crystal	system	theory	energy relative to the unstrained structure [meV atom⁻¹]	mean biaxial stress (tension positive) [GPa]
wurtzite AlSb	(101̄0) in-plane biaxial strain of -2%	DFT (PBE)	8.121	-2.169